First-principles data

w-AlN, Ge-vacancy pair (Ge_Al–Va_N), charge -3, spin 1/2, about Cs symmetry
functional: r2SCAN on HSE06 geometries
spin population summed over all Al atoms: 0.26 electrons
spin population summed over all Ge atoms: 0.38 electrons
spin population summed over all N atoms: 0.36 electrons

amorphous In-Ga-Zn oxide (In:Ga:Zn = 2:1:2), O atom (bonded to 2 In and 2 Ga; 3.90 Å from the defect) at an O vacancy holding two H (charge +2; as one H on metal and a hydroxyl; the missing O was bonded to 2 In and 1 Zn; nearest metals In at 1.8 Å, Zn at 2.5 Å, Zn at 2.7 Å, In at 2.8 Å and Zn at 3.2 Å)
functional: r2SCAN meta-GGA
remark: not checked against measurements; a learned potential made the glass; the structure isn't a minimum in HSE06; includes a lasting rearrangement of the glass; without the cell's charged background, about 0.2 eV higher per unit of positive charge; with the core hole its sign may differ
initial-state O 1s core-level shift (CLS) from the mean O binding energy in the defect-free film: 0.34 eV
O 1s BE shift (initial state only, same atom, defective minus pristine): 0.09 eV

the reaction Al(iPr-amd)(CH3)2* → Al(CH3)2* + iPr-amd* on Al/Cu-terminated θ-CuAl2(101), iPr-amd: N,N'-diisopropylacetamidinate
functional: optB88-vdW//rev-vdW-DF2
remark: this method puts whole depositions too far uphill
surface reaction energy ΔE, each adsorbate in its own cell: 0.05 eV

zincite (ZnO), Zn-site Ru, charge +2, no free-carrier scattering, 1e20 defects/cm³
functional: r2SCAN + T-matrix and Boltzmann transport
remark: this method missed its lab check on dopants that give free carriers; the defect's scattering is probably a little low; the longest shear waves are probably too slow
defect contribution to the mean phonon scattering rate at 0.5 THz: 0.13 ns⁻¹
defect contribution to the mean phonon scattering rate at 1 THz: 3.8 ns⁻¹

the reaction O2* → 2 O* on Si-terminated Mo3Si(110) precovered with 17.0 O per nm², 1.35 nm² cell
functional: harmonic transition-state theory on optB88-vdW//rev-vdW-DF2
remark: the same calculation in rev-vdW-DF2 missed its lab check on clean surfaces' barriers; the layer has a lower arrangement that the search missed; the surface itself rearranges; counts from the reactant's rearranged layer; the search may have missed a lower arrangement of the layer; may include a further rebuilding of the surface; any barrier to entering the layer is left out
log10 γ (reaction probability per gas-phase collision with the surface, no blocking by the layer, 300 °C): 0.0

T-phase (P42/nmc) Hf0.5Zr0.5O2 (110) film with 6 layers of metal ions and vacuum on both sides, indexed on a 3.6 × 3.6 × 5.2 Å cell, Hf and Zr in alternate planes, with 1 HCl taken up on each face per 26 Å² cell
functional: r2SCAN+rVV10
remark: not checked against measurements; it may have no barrier to the lower form; only metastable
energy relative to the most stable structure found for this film: 167 meV per cation

single Mg adatom at an A step (with a square microfacet) of Ir(111)
functional: transition-state theory on PBEsol with r2SCAN+rVV10's prefactor
remark: the same calculation in r2SCAN+rVV10 missed its lab check on barriers; only a scale, as the barrier is under 3 kT
terrace diffusion hop rate per path at 250 °C: 2.6e+11 s⁻¹
terrace diffusion hop rate per path at 400 °C: 4.4e+11 s⁻¹

bare Rh(100) following nitrogen adsorption, 0.9 × 10¹⁴ cm⁻² N added, 1.15 nm² cell
functional: r2SCAN+rVV10
remark: its electronic state is in doubt
mean Bader charge per added nitrogen atom bonded to 4 Rh: -0.83 e
average N–Rh bond length of added N bonded to 4 Rh: 2.010 Å

rock-salt MgO, Ga-Li pair (Ga_Mg–Li_Mg), charge -1, spin 1/2, about C2v symmetry, nucleus: O with 5 Mg at 2.05 to 2.12 Å and 1 Ga at 2.18 Å, 2.18 Å from the atom with the most spin, mean of 2 alike
functional: HSE06 hybrid DFT
remark: this charge is never the stable one
principal component of A(¹⁷O) with the smallest absolute value: -111 MHz
intermediate-magnitude principal value of the ¹⁷O hyperfine tensor: -111 MHz
¹⁷O principal hyperfine coupling constant (largest in magnitude): -143 MHz
core-polarisation term of the isotropic ¹⁷O HFCC: 6.55 MHz

m-HfO2, oxygen divacancy (Va_O–Va_O), on the O site with 4 Hf neighbours at a mean 2.20 Å and the O site with 3 Hf neighbours at a mean 2.08 Å, net spin 1 μB at charge +1 and 0 μB at charge 0
functional: HISS
remark: such values missed their lab check
vertical transition energy for radiative electron capture, initial charge state +1: 0.97 eV
vertical optical ionization energy, electron to the conduction band, initial charge state 0: 2.61 eV

amorphous Ga-Zn-O with Ga:Zn = 1:2, Zn atom (bonded to 5 O at 1.94 to 2.43 Å), defect-free, quenched sample 6
functional: LAK on r2SCAN geometries
remark: such values missed their lab check; a learned potential made the glass
⁶⁷Zn quadrupole coupling constant (C_Q): 15.8 MHz

the reaction SiH2I2* → SiHI2* + H* on Si-terminated C54-TiSi2(111) precovered with 8.8 Br per nm², 1.36 nm² cell
functional: r2SCAN+rVV10//rev-vdW-DF2
remark: the same calculation in rev-vdW-DF2 missed its lab check on clean surfaces' barriers; the surface itself rearranges; the layer rearranges into a lower form than its reference; the layer has a lower arrangement that the search missed; the barrier may be too high, as the path starts above the reactants' lowest state; counts from the reactant's rearranged layer; the top may be too high, as its layer is in a higher form than the reactant's; the search may have missed a lower arrangement of the layer; may include a further rebuilding of the surface; the layer is metastable
activation barrier relative to the adsorbed reactant: 2.23 eV